An O atom (bonded to 3 In and 1 Zn; 3.00 Å from the defect) at an O vacancy (charge 0; the missing O was bonded to 1 In, 1 Ga and 1 Zn; nearest metals In at 1.4 Å, Ga at 1.4 Å, Zn at 2.6 Å, Zn at 3.4 Å and Zn at 3.5 Å) in amorphous InGaZnO4 of low density (5.24 g/cm³) was studied in r2SCAN (remark: such values missed their lab check; a learned potential made the glass), where its NQCC C_Q for ¹⁷O equals 2.90 MHz and its quadrupole asymmetry parameter η equals 0.77.
Within r2SCAN with semicore states, an O atom (bonded to 2 In and 2 Zn at 2.01 to 2.14 Å) in amorphous In-Zn-O with In:Zn = 1:3 (defect-free, quenched sample 2) (remark: such values missed their lab check; a learned potential made the glass) is found to have a NQCC C_Q for ¹⁷O of -2.21 MHz.
Within r2SCAN with semicore states, an O atom (bonded to 3 In and 1 Zn at 1.94 to 2.28 Å) in amorphous indium gallium zinc oxide with an atomic ratio of In:Ga:Zn = 4:2:3 (defect-free, quenched sample 3) (remark: such values missed their lab check; a learned potential made the glass) is found to have a NQCC C_Q for ¹⁷O of -1.31 MHz.
Within r2SCAN, an O atom (bonded to 2 In and 1 Ga; 3.85 Å from the defect) at interstitial H (charge +1; as a hydroxyl; nearest metals In at 2.4 Å, Ga at 2.6 Å, In at 2.7 Å, In at 2.9 Å and Ga at 3.2 Å) in amorphous In-Ga oxide (In:Ga = 3:1) (remark: such values missed their lab check; a learned potential made the glass) is found to have a NQCC C_Q for ¹⁷O of 5.91 MHz and a quadrupole asymmetry parameter η of 0.16.
An O atom (bonded to 1 Ga and 2 Zn; 2.71 Å from the defect) at an O vacancy (charge +2; the missing O was bonded to 2 Ga and 1 Zn; nearest metals Ga at 1.9 Å, Ga at 2.0 Å, Zn at 2.2 Å, Zn at 3.1 Å and Ga at 3.2 Å) in amorphous Ga-Zn-O with Ga:Zn = 1:1 was studied in HSE06 on r2SCAN geometries (remark: such values missed their lab check; a learned potential made the glass), where its NQCC C_Q for ¹⁷O equals 4.98 MHz.
Within r2SCAN, an O atom (bonded to 2 In and 1 Zn; to 3 In and 1 Zn without the defect; 1.77 Å from the defect) at an O vacancy (charge +2; the missing O was bonded to 2 In and 1 Zn; nearest metals In at 1.9 Å, Zn at 2.0 Å, In at 2.2 Å, In at 3.0 Å and In at 3.2 Å) in amorphous In-Zn-O with In:Zn = 5:1 (remark: such values missed their lab check; a learned potential made the glass; the structure isn't a minimum in HSE06) is found to have a NQCC C_Q for ¹⁷O of -4.35 MHz and a quadrupole asymmetry parameter η of 0.86.
Within HSE06 on r2SCAN geometries, an O atom (bonded to 2 In and 1 Ga; 2.26 Å from the defect) at an O vacancy (charge +2; the missing O was bonded to 1 In and 2 Ga; nearest metals Ga at 2.3 Å, In at 2.5 Å, Ga at 2.6 Å, In at 3.1 Å and In at 3.6 Å) in amorphous indium gallium zinc oxide with an atomic ratio of In:Ga:Zn = 2:1:1 (remark: such values missed their lab check; a learned potential made the glass) is found to have a NQCC C_Q for ¹⁷O of 5.84 MHz.
An O atom (neighbours Ga at 1.79 Å (which has 4 O), Ga at 1.91 Å (5 O), Ga at 2.19 Å (4 O); 2.47 Å from the defect) at an O vacancy holding one H (charge -1; as H on metal; the missing O was bonded to 3 Ga; nearest metals Ga at 1.7 Å, Ga at 1.9 Å, Ga at 2.2 Å, Ga at 2.7 Å and Ga at 3.2 Å) in a-Ga2O3 was studied in r2SCAN (remark: such values missed their lab check; a learned potential made the glass; metals trap two of the electrons, and in HSE06 such forms are almost never as stable as charge +1), where its NQCC C_Q for ¹⁷O equals 5.43 MHz and its quadrupole asymmetry parameter η equals 0.65.
Within r2SCAN, an O atom (bonded to 4 In at 2.08 to 2.40 Å) in amorphous In-Ga-Zn oxide (In:Ga:Zn = 10:1:1) (defect-free, quenched sample 4) (remark: such values missed their lab check; a learned potential made the glass) is found to have a NQCC C_Q for ¹⁷O of 1.44 MHz and a quadrupole asymmetry parameter η of 0.75.
Within LAK on r2SCAN geometries, an O atom (bonded to 1 Ga and 2 Zn; 3.55 Å from the defect) at an O vacancy (charge +2; the missing O was bonded to 1 Ga and 2 Zn; nearest metals Ga at 1.8 Å, Zn at 2.6 Å, Zn at 3.0 Å, Zn at 3.3 Å and Zn at 3.5 Å) in amorphous In-Ga-Zn oxide (In:Ga:Zn = 1:3:6) (remark: such values missed their lab check; a learned potential made the glass; includes a lasting rearrangement of the glass) is found to have a NQCC C_Q for ¹⁷O of 4.47 MHz.
An O atom (neighbours Ga at 1.88 Å (which has 4 O), In at 2.10 Å (5 O), In at 2.11 Å (4 O); 2.62 Å from the defect) at an O vacancy (charge 0; the missing O was bonded to 4 In; nearest metals In at 1.7 Å, In at 1.9 Å, In at 2.4 Å, In at 2.7 Å and In at 3.5 Å) in amorphous In-Ga-Zn oxide (In:Ga:Zn = 4:1:1) was studied in LAK on r2SCAN geometries (remark: such values missed their lab check; a learned potential made the glass), where its NQCC C_Q for ¹⁷O equals 2.24 MHz and its quadrupole asymmetry parameter η equals 0.27.
An O atom (bonded to 2 Ga and 1 Zn; to 1 In, 2 Ga and 1 Zn without the defect; 2.63 Å from the defect) at an O vacancy holding one H (charge -1; as H on metal; the missing O was bonded to 2 In, 1 Ga and 1 Zn; nearest metals Ga at 1.8 Å, In at 1.9 Å, Zn at 2.6 Å, In at 3.0 Å and Ga at 3.6 Å) in amorphous indium gallium zinc oxide with an atomic ratio of In:Ga:Zn = 1:3:2 was studied in r2SCAN (remark: such values missed their lab check; a learned potential made the glass; it may ionize in a larger cell; metals trap two of the electrons, and in HSE06 such forms are almost never as stable as charge +1), where its NQCC C_Q for ¹⁷O equals 2.48 MHz and its quadrupole asymmetry parameter η equals 0.38.
An O atom (bonded to 2 In and 1 Ga; 3.56 Å from the defect) at an O vacancy (charge +2; the missing O was bonded to 2 In and 2 Zn; nearest metals Zn at 2.0 Å, In at 2.4 Å, In at 2.4 Å, Zn at 3.0 Å and Ga at 3.4 Å) in amorphous indium gallium zinc oxide with an atomic ratio of In:Ga:Zn = 1:1:2 was studied in HSE06 on r2SCAN geometries (remark: such values missed their lab check; a learned potential made the glass; includes a lasting rearrangement of the glass), where its NQCC C_Q for ¹⁷O equals -3.84 MHz.